| compound | symmetry | system | method | result |
|---|---|---|---|---|
| VO2 | Pca21 | (010) surface, ending in O over V, O and O, from the bulk band edges | r2SCAN+U | ionization potential 6.49 eV |
| Sr2Sn | Pnma, #62 | interstitial Li atom | r2SCAN with HSE06 band edges | transition level above valence band (+1/0) 0.58 eV; transition level below conduction band (+1/0) 0.01 eV |
| MgMnSi2O6 | C2/c | (110) surface, ending in O over Mn | r2SCAN+U | filled surface states above valence top 0.37 eV; tensile surface stress averaged over directions 2.1 N/m |
| HgCd2S3 | Cc, #9 | In substitutional on Cd, Wyckoff position 4a at (0.5, 0.08, 0.5), chemical potentials most favourable to the defect | r2SCAN+rVV10 with HSE06 band edges | formation energy with Fermi level at valence band top (charge +1) -1.13 eV; formation energy with Fermi level at valence band top (charge 0) 0.38 eV |